Computed values

SrAl₂P₂ in P6₃/mmc / HSE06 / calculated least direct gap 2.07 eV
NaBeF₃ (sodium trifluoroberyllate) in P2₁ / HSE06 / calculated least direct gap 9.65 eV
Na4Ti4SnO12 in P3 / r2SCAN / volume 11 Å³ per atom
YbAgAs in P-62m / r2SCAN / density 9.44 g/cm³ / energy above competing phases 30 meV/atom / cohesive energy 3.50 eV/atom / states at Fermi level 0.05 per eV per atom
Cu₂MoTe₄ in I4̄2m / r2SCAN / formation energy -0.2 eV per atom
AgReO4 in Cmcm / HSE06 / calculated band gap 3.8 eV
NaGaSi in P4/nmm / r2SCAN / formation energy -0.1 eV per atom
AgIr₂S₄ in P2/m / r²SCAN, from the optical spectrum / plasma energy of the free electrons 2.02 eV
NaY₂Po₃ in P3̄m1 / linear response in PBEsol / electron-phonon coupling λ 0.37
PtBr2 in Pnnm / r²SCAN+D4 / formation energy -0.3 eV per atom [observed: PtBr2 (phase not stated): formation enthalpy = -82 kJ/mol (298 K)]
CuCrF₆ in R3̄ / r²SCAN+U / calculated least direct gap 0.66 eV
CaPb₂AuO₆ in Cmmm, wavelength: 633, thickness: 200 / PBEsol / least plasma energy over polarisations 1.19 eV / width of the clear window above the lowest plasmon 0.67 eV / reflectance at 633 nm 23 % / plasmonic quality −ε1/ε2 at 633 nm 0.00 / lightness L* 55 / redness a* 1
CeB₂C in R3̄m / r2SCAN / calculated band gap 0.0 eV
hexagonal elpasolite Cs₂NaGaF₆ / r²SCAN+rVV10 / density 4.77 g/cm³ / energy above competing phases -37 meV/atom / cohesive energy 4.23 eV/atom
Ge2O3 in R-3 / rev-vdW-DF2 / density 4.66 g/cm³ / energy above competing phases 30 meV/atom
Li₂ZrS₃ in P1̄ / HSE06 / calculated least direct gap 2.08 eV